DFT results

Within optB88-vdW//rev-vdW-DF2, dissociative loss of I from Al(CH3CH(CH2)CH3)2I* to Al(CH3CH(CH2)CH3)2* + I* on Al/Cu-terminated η2-CuAl(001), with b < c < a (remark: the same calculation in rev-vdW-DF2 missed its lab check) is found to have an activation energy from the adsorbed reactant of 0.13 eV and a transition-state energy referenced to the vapor-phase reactant of -1.96 eV.
a shorted MFM stack of RuAl(110)/o-Hf0.5Zr0.5O2(001) (Pca21)/RuAl(110) (8 cation planes thick, ordered alloy, CsCl-type RuAl strained to fit the film, abrupt single-domain model, polarization counted from cubic fluorite, with 1/2 O added and 1/2 H added for each outermost cation at its top interface, polarized away from the top interface) was studied in r2SCAN+rVV10 (remark: not checked against measurements), where its electric field across the film thickness (negative when opposing the polarisation) equals 0.5 MV/cm.
Within r2SCAN molecular dynamics, the recoil ejection of HfF from the surface of hydroxylated monoclinic HfO2(-111), with 2.3 terminal OH and 2.3 bridging OH per nm², then modified (OH replaced by F: 3.1 per nm²) (kick along the outward normal to the group HfF as a whole with ligands that it shared with its neighbours, which has 6 Hf-O and 1 F-Hf bonds to the surface and whose Hf lies 2.66 Å below the highest atom, 1.31 nm² cell at 0 K, one trajectory after a recoil of 22.49 eV, the departing fragment being the kicked atoms with any ligands that hung on them, less any that have broken away) (remark: may be off, as the trajectory didn't conserve energy well) is found to have a normal kinetic energy of the departing fragment at 100.3 fs of 6.82 eV, a normal kinetic energy of the departing fragment at 121.3 fs of 4.91 eV, a normal kinetic energy of the departing fragment at 145.3 fs of 3.59 eV, a normal kinetic energy of the departing fragment at 173.8 fs of 3.04 eV, a normal kinetic energy of the departing fragment at 200.8 fs of 3.51 eV and a normal kinetic energy of the departing fragment at 229.3 fs of 3.07 eV.
Within harmonic transition-state theory on RPBE//rev-vdW-DF2, the reaction Ru(hfac)2(CO)2* → Ru(hfac)(CO)2* + hfac* on Ru(0001) precovered with 15.7 Zn per nm² (1.59 nm² cell, hfac: hexafluoroacetylacetonate) (remark: DFT didn't follow the whole path; may be too fast, as any rise to the separated fragments isn't counted) is found to have a log₁₀ of the surface reaction probability per collision from the gas phase at 300 °C of -24.8.
A pair made of a substitutional Al impurity at the Ga site and a substitutional Be impurity at the Ga site in wurtzite gallium nitride (charge 0, Cs symmetry, local vibrational mode: the 3rd highest of 8, in a phonon gap) was studied in r²SCAN (remark: its lab check passed, but had no case like this), where its harmonic wavenumber equals 450 cm-1.
Within GGA-PBEsol, polar orthorhombic (Pca21) ZrO2 with Mg on 3.12% of the cation sites and Ta on 6.25% of the cation sites (no applied stress, one quasirandom Zr29Ta2MgO64 supercell, single-domain homogeneous reversal, Pbcm-mediated, O crossing from one side of the cation planes to the other) (remark: the same calculation in r2SCAN+rVV10 missed its lab check; real films switch at far lower fields) is found to have an intrinsic coercive field from the maximum slope of the switching path, forward of 14.2 MV/cm and an intrinsic switching field from the maximum slope of the energy path, backward of 14.4 MV/cm.
A C atom (bonded to 3 H and Al; one of 2 alike) of intact adsorbed AlMe2Cl on clean (0001) surface of α-quartz SiO2, reconstructed into siloxane bridges (areal coverage of 0.70 per square nanometer) was studied in r2SCAN ΔSCF on r2SCAN+rVV10 geometries (remark: its lab check passed, but had no case like this), where its binding energy Eb of the carbon 1s level with respect to the vacuum level of the surface without adsorbates (calibrated to one measured line) equals 288.47 eV.
Within optB86b-vdW on r2SCAN geometries, vacancy-assisted Zr migration in ditantalum nitride (#162) (Ta-substitutional, in a pair with V_Ta, rich limits at Δμi = 0 or zero vacancy formation energy, whichever is reached first, without other compounds) (remark: the same calculation in r2SCAN missed its lab check; diffusion in real samples may be far faster) is found to have an activation energy of diffusion with equilibrium vacancies, Ta-rich of 6.18 eV and an activation energy of diffusion with equilibrium vacancies, N-rich of 4.63 eV.